Mo$_2$Sc$_4$C$_3$S$_3$ [C2/c] by r2SCAN -> N_3d(E$_F$) of Sc in states/(eV·Sc atom) 0.11, N_4d(E$_F$) of Mo in states/(eV·Mo atom) 0.18, N_2p(E$_F$) of C in states/(eV·C atom) 0.037, N_3p(E$_F$) of S in states/(eV·S atom) 0.013
LaPd3P [Aea2] by r2SCAN -> N_5d(E$_F$) of La in states/(eV·La atom) 0.20, N_4f(E$_F$) of La in states/(eV·La atom) 0.019, N_4d(E$_F$) of Pd in states/(eV·Pd atom) 0.12, N_3p(E$_F$) of P in states/(eV·P atom) 0.19